Computed values

diamond cubic Si (Fd-3m), N_{Si}–O_{i} complex, charge 0, spin 1/2, about C1 symmetry, nucleus: Si with 3 Si at 2.32 to 2.33 Å, with the most spin by HSE06 hybrid DFT → net spin on the atom (in its Voronoi cell) 0.573 electrons, net s spin on the atom (in its PAW sphere) 0.030 electrons, net p spin on the atom (in its PAW sphere) 0.197 electrons, net d spin on the atom (in its PAW sphere) -0.002 electrons
sapphire (Al2O3), F_{O}–H_{i} complex, charge 0, atom: F with 3 Al at 1.76 to 2.16 Å and 1 O at 2.25 Å, part of the defect by PBEsol ΔSCF on r2SCAN geometries (remark: such values missed their lab check, which had only other elements) → core-level F 1s binding-energy shift (relative to F on O's site at charge +1) -2.47 eV
gas-phase DEA reaction GeClI2 + e⁻ → GeClI⁻ + I by ωB97M-V//ωB97X-D3(BJ) (remark: not checked against measurements) → thermochemical threshold energy at 0 K -0.87 eV
adsorbed-state conversion of Ti(NH)Cl3 into Ti(HCl)NCl2 on (100)-oriented TiN with nitrogen/titanium surface termination by RPBE//rev-vdW-DF2 (remark: this method puts whole depositions too far uphill; a bond is so stretched that an adsorbate may be little more than its pieces) → reaction energy (each species adsorbed separately) 2.17 eV
monolayer MoS2, with one top S in 16 missing, etch step HBr(g) → Br (on 1 Mo) + H (on 2 Mo) (HBr splitting its H-Br bond, starting over Mo and S), A = 1.40 nm² per surface cell by transition-state theory on RPBE//r2SCAN+rVV10 (remark: not checked against measurements) → log10 of the rate of crossing the barrier in s⁻¹ (from the gas at 1 Torr, per free site, 25 °C) -11.9, log10 of the rate of crossing the barrier in s⁻¹ (from the gas at 1 Torr, per free site, 250 °C) -5.4, log10 of the rate of crossing the barrier in s⁻¹ (from the gas at 1 Torr, per free site, 600 °C) -1.7
a vacancy of O at the 180° domain wall on (010) in polar orthorhombic (Pca21) HfO2, with the tetragonal pattern reversed and the polar layers in register, which is locally Pbca, charge +2, defect at (0.25, 0.25, 0.25) of the non-polar parent's cell, 4-fold O site, one defect per 53 Å² of wall by PBEsol on r2SCAN+rVV10 geometries (remark: not checked against measurements; uncorrected for its images' field, which can attract the wall) → size of its energy difference between the two domains 0.000 eV
alpha-Si3N4, Re_{Si}, 6c site, 4-fold coordinated by nitrogen, average site–N distance 1.74 Å by HSE06 hybrid DFT → distance from the Re atom to its nearest neighbour, N (charge -5) 2.05 Å, displacement of the Re atom from the lattice site (charge -5) 0.68 Å
gaseous Ru(NH2)2, name: diamidoruthenium by r2SCAN-D4//ωB97X-D3(BJ) (remark: not checked against measurements; a ground state's spin is unsure) → vertical ionization energy 7.44 eV, adiabatic ionization energy 7.25 eV, vertical electron affinity 0.58 eV
Si-terminated CaF2-type CoSi2(111) with randomly deposited, annealed C at a coverage of 8.2 atoms nm⁻², configurational average over 2 samples, terminating layer 0.77 Å above the subsurface (Co) layer as cut, surface cell of 147 Å² by PBEsol + Boltzmann transport (remark: the same calculation in r2SCAN missed its lab check on pure metals) → diffuseness 1 - p of electron scattering (share of drift momentum lost, 0 if specular) 0.805, added resistivity times thickness per surface of a thick film 14.96 μΩ cm nm
α-cristobalite SiO2(101) surface with 4.9 single silanol groups per nm², surface O atom (bonded to H and Si, and to Zr of the adsorbate; level with the adsorbate-free surface's top heavy atom) beside the adsorbed product of the step O-Zr(NMe2)3* + NH3 → O-Zr(NH2)(NMe2)2* + HNMe2 (earlier: Zr(NMe2)4 binds at O-H and loses NMe2 as HNMe2), adsorbed at an areal density of 0.61/nm² by HSE06 ΔSCF on r2SCAN+rVV10 geometries (remark: its lab check passed, but had no case like this; the product may have lower forms) → core-level O 1s binding energy (from the vacuum level of the adsorbate-free surface, calibrated to one measured line) 538.96 eV, core-level O 1s binding-energy shift (relative to the substrate's own line) 1.01 eV
gaseous As(NMe2)3 by PBE0-D3(BJ) → shortest As-N distance (centre to ligand) 1.843 Å, longest As-N distance (centre to ligand) 1.865 Å, intrinsic atomic orbital charge on the central As 0.90 e, Bader charge on the central As 1.49 e
amorphous-phase InGaZnO4, O atom (bonded to 1 In, 1 Ga and 2 Zn; 2.99 Å from the defect) at an O vacancy holding one H (charge -1; as H on metal; the missing O was bonded to 2 In and 2 Zn; nearest metals Zn at 1.6 Å, Zn at 2.2 Å, In at 2.3 Å, In at 2.6 Å and Zn at 3.1 Å) by r2SCAN meta-GGA (remark: not checked against measurements; a learned potential made the glass; it may ionize in a larger cell; metals trap two of the electrons, and in HSE06 such forms are almost never as stable as charge +1; includes a lasting rearrangement of the glass; without the cell's charged background, about 0.2 eV higher per unit of positive charge; with the core hole its sign may differ) → initial-state O 1s binding-energy shift (relative to its element's mean in the defect-free film) 0.47 eV, initial-state O 1s binding-energy shift (relative to the same atom without the defect) 0.16 eV
rutile (TiO2), Cu_{Ti}, charge +2, spin 5/2, about C1 symmetry, nucleus: Ti with 6 O at 1.82 to 2.13 Å, 3.19 Å from the atom with the most spin by HSE06 hybrid DFT (remark: not checked against measurements; a lower, rearranged state exists) → quadrupole coupling eQVzz/h of ⁴⁷Ti 20.0 MHz, field-gradient asymmetry η 0.69
rupture of the silicon–carbon bond of the low-k organosilicate model compound Si(CH3)2(OH)-CH3 by the HF2⁻ anion in an aqueous medium, extra explicit H2O: 3, etchant: 1 mol/L, pathway: direct, no adduct by LC-ωPBE-D3(BJ)/SMD//B3LYP-D4 (remark: this method missed its lab check) → Gibbs energy of the reactant complex relative to the separated reactants (25 °C) 25.3 kJ/mol, Gibbs energy of the transition state relative to the separated reactants (Si-F forms, Si-C breaks and H transfer, 25 °C) 172.5 kJ/mol, Gibbs energy of the product complex relative to the separated reactants (25 °C) -75.2 kJ/mol
orthorhombic AlZr (Cmcm), V_{Al} by RPBE + dilute-defect thermodynamics with r2SCAN vibrations (remark: the same calculation in r2SCAN missed its lab check on diffusion in compounds) → log10 of the equilibrium concentration per lattice site at 400 °C (stoichiometric crystal) -14.0, log10 of the equilibrium concentration per lattice site at 400 °C (0.2 at.% excess Al) -17.1, log10 of the equilibrium concentration per lattice site at 400 °C (0.2 at.% excess Zr) -11.0
fragmentation of an isolated SiH2(OH) molecule into SiH2⁻ and OH upon electron attachment by B2GP-PLYP-D3(BJ)//ωB97X-D3(BJ) (remark: not checked against measurements) → thermochemical threshold energy at 0 K 3.28 eV
Sb adatom on free-standing 1L 1H-WSe2 with one top-face Se atom exchanged for O by RPBE on r2SCAN+rVV10 geometries (remark: the same calculation in r2SCAN+rVV10 missed its lab check) → binding energy (at its deepest site, against the free atom, positive if bound) -0.12 eV, energy relative to the free atom (at the transition state for passing through) 5.62 eV, energy relative to an adatom on the pristine sheet (at its deepest site) 0.04 eV, energy relative to an adatom on the pristine sheet (at the transition state for passing through) 5.54 eV
monoclinic Ga2O3, Ge_{Ga}–H_{i} complex, net charge 0, gallium site of coordination number 4, defect symmetry C1 by HSE06 at r2SCAN's lattice → bond length H-Ge (at the defect) 1.572 Å
otherwise clean 2×1 Si0.75Ge0.25(001), reaction H* + H* → H2(g) (recombinative desorption) at the two atoms of one dimer (Si-H and Si-H), lateral cell area of 2.41 nm² by rev-vdW-DF2//r2SCAN+rVV10 (remark: not checked against measurements; one random arrangement of the alloy) → reaction energy (to the separated products) 1.75 eV, reaction energy (to the adsorbed products, before desorption) 1.69 eV, desorption energy of the gaseous product 0.06 eV
a free-standing (111) film of 5 cation layers cut from monoclinic (P21/c) ZrO2, with 1 HCl taken up on each face per 49 Å² cell by r2SCAN+rVV10 (remark: not checked against measurements) → surface energy (mean of both faces, relative to the crystal and free HCl at 0 K) 0.91 J/m², energy relative to the bulk monoclinic (P21/c) phase and free HCl at 0 K 280.7 meV per cation, energy change from the bare film (per HCl taken up, negative if favorable) -2.017 eV
orthorhombic NiSi (Pnma), free-standing [001] NW (diameter 0.47 nm), 8 atoms per unit cell, composition Ni4Si4, T = 300 K, transport along the wire axis by RPBE on rescaled r2SCAN geometries (remark: not checked against measurements) → ballistic conductance (Fermi level shifted by -0.2 eV) 1.55 G₀, ballistic conductance (Fermi level shifted by -0.1 eV) 2.09 G₀, ballistic conductance (Fermi level shifted by +0.1 eV) 2.26 G₀, ballistic conductance (Fermi level shifted by +0.2 eV) 1.90 G₀
wz-AlN with a cation-site Lu concentration of 8.33%, (0001) film, equibiaxial strain 0%, one SQS realization, cell contents Al44Lu4N48 by GGA-PBEsol (remark: not checked against measurements) → static permittivity perpendicular to c (at fixed strain) 8.70, static permittivity along c (at fixed strain) 10.60
bare Ru(0001), tricarbonyl(trimethylenemethane)ruthenium adsorbed on a full inhibitor layer of trimethylamine (bound by NMe3 → C3H8N* + ½ H2; 3.2 per nm²), 1.57 nm² cell, gas at 10 Pa by transition-state theory on rev-vdW-DF2//r2SCAN+rVV10 (remark: not checked against measurements; it binds more strongly between the inhibitors; rates may be too high at low temperature; with estimated vibrations) → log10 of the equilibrium fractional coverage by the intact molecule, ignoring reactions (250 °C) -8.9
H-passivated Si(001)-(2×1) with one C atom immediately below the reaction site, reaction SiCl2(g) + H* → SiHCl2* (insertion in a surface bond) at a surface Si atom, lateral cell area of 2.36 nm² by HSE06-D3(BJ)//r2SCAN+rVV10 (remark: not checked against measurements) → adsorption energy before reaction (negative if bound) -0.87 eV, reaction energy (from the separated reactants to the product) -2.08 eV
cubic ZnTe (F-43m), 30-degree Shockley partial, 1/6⟨112⟩(111) slip system, line along ⟨110⟩, most stable core structure found, dipole array with a core–core distance of 21 Å by dielectric-dependent r2SCAN hybrid on r2SCAN geometries (remark: the same calculation in HSE06 missed its lab check) → highest filled level above the bulk valence band (over both cores, with a bulk gap of 2.5 eV) 0.49 eV, lowest empty level above the bulk valence band (over both cores, with a bulk gap of 2.5 eV) 2.26 eV
reactant complex of the gas-phase oxidative addition Rh(C2H4)Cp + CH3CH2I → Rh(C2H4)(C2H5)CpI, spin-zero state by ωB97M-V//ωB97X-D3(BJ) (remark: not checked against measurements) → enthalpy at 298 K relative to the separated reactants -92.3 kJ/mol
cubic InP (F-43m), under (110)[001] shear, all other stress components relaxed by r2SCAN meta-GGA → volume change (at 21% shear strain) -0.3 %, volume change (at 24.5% shear strain) -0.5 %, volume change (at 26.2% shear strain) -0.8 %, volume change (at 27.1% shear strain) -1.1 %, volume change (at 28% shear strain) -2.2 %
bare Au(111), ordered monolayer of the phosphonic acid C8H19O3P (R-PO(OH)2 → RPO3H* + ½ H2, R = octyl), 4.58 molecules per nm², 1 per cell by BEEF-vdW on rev-vdW-DF2 geometries (remark: not checked against measurements; without the herringbone reconstruction) → reaction energy per molecule (from the uncoated surface and the gas, negative if favourable) -0.44 eV, work function of the uncoated surface 5.34 eV
aqueous cleavage of the Si-H bond of Si(OSiH3)(SiH3)2-H (a cluster model of silicon's native oxide) by F⁻, 3 additional explicit water molecules, 1 M etchant, associative mechanism by ωB97M-V/SMD//B3LYP-D4 (remark: this method missed its lab check; no saddle was found, so a constrained structure stands in for it) → electronic energy of the first transition state relative to the separated reactants (Si-F forms) -22.4 kJ/mol
the gas-phase oxygen transfer RuO4 + CO → RuO3 + CO2 by ωB97X-D3(BJ) (remark: spin-contaminated) → activation entropy at 298 K and 1 bar (from separated reactants, singlet path) -118.4 J/(mol K), zero-point contribution to the activation enthalpy (from separated reactants, singlet path) -0.5 kJ/mol
a shorted capacitor of wurtzite AlN (0001) between NiAl(110) electrodes, 8 cation planes thick, CsCl-type NiAl strained to fit the film, abrupt single-domain model, planes counted from the interface that the polarization points away from by r2SCAN+rVV10 (remark: not checked against measurements; the electrode is strained by up to 6.0%) → out-of-plane polar cation-anion offset in cation plane 1 0.58 Å, out-of-plane polar cation-anion offset in cation plane 2 0.59 Å, out-of-plane polar cation-anion offset in cation plane 3 0.59 Å, out-of-plane polar cation-anion offset in cation plane 4 0.59 Å, out-of-plane polar cation-anion offset in cation plane 5 0.59 Å, out-of-plane polar cation-anion offset in cation plane 6 0.59 Å
eta2-AlCu, relaxed using the r2SCAN functional, b the shortest axis and a the longest by HSE06 + Boltzmann transport with a constant mean free path (remark: the same calculation in r2SCAN missed its lab check) → apparent carrier density from the size of the mean Hall coefficient at 295 K 4.29 ×10²² cm⁻³, Hall mobility at 295 K per nm of mean free path 1.19 cm²/(V s)